optB88-vdW predicts that the point defect C_i[0] in HfZr4Ag [P4/mmm] (24 atoms per supercell, pure elements as reference) (remark: doubtful: it includes the strain energy of another functional's geometry) has an E_form of -1.83 eV.

PBEsol gives the point defect V_Rh[0] (site 3 of 3) in Sr2Rh5Ge4 [Fmmm] (33 atoms per supercell, pure elements as reference) an E_form of 1.63 eV.

r2SCAN predicts that the point defect V_Si[0] (site 7 of 11) in Ge4Si11C [Cm] (32 atoms per supercell, pure elements as reference) (remark: doubtful: it includes the strain energy of another functional's geometry) has an E_form of 2.87 eV.

SevenNet-0 (machine-learned potential) predicts that the point defect V_In[0] (site 1 of 5) in In5GaP2Sb4 [Cm] (24 atoms per supercell, pure elements as reference) has an E_form of 1.65 eV.

PBEsol gives the point defect V_Ni[0] in Ir3Ni [P4/mmm] (supercell of 32 atoms, under iridium-rich conditions) an E_form of 1.94 eV.

PBEsol predicts that the point defect V_Cu[0] (next to 3 Sb) in ordered CaCuAs0.5Sb0.5 [P-6m2] (24 atoms per supercell, pure elements as reference) has an E_form of -0.04 eV.

r2SCAN predicts that the point defect V_Ag[0] in AgCuHgGeTe4 [I-4] (32 atoms per supercell, pure elements as reference) has an E_form of 0.47 eV.

r2SCAN gives the point defect O_i[0] in ScSi2TaO8 [I-4] (24 atoms per supercell, pure elements as reference) an E_form of 2.91 eV.